First-principles data

Task: estimate the HSE06 ΔSCF on r2SCAN+rVV10 geometries result for an I atom (bonded to Hf of the surface; accepting 2 H bonds from O) of reacted SiI4 (split into I3Si (on Hf and O) and I (on Hf)) on hydroxylated monoclinic HfO2(-111), with 2.3 terminal OH and 2.3 bridging OH per nm² (coverage 0.76 per nm²) (remark: its lab check passed, but had no case like this; other products may be lower).
Answer: I 3d5/2 binding energy (referenced to the vacuum level of the adsorbate-free surface, calibrated to one measured line) 623.62 eV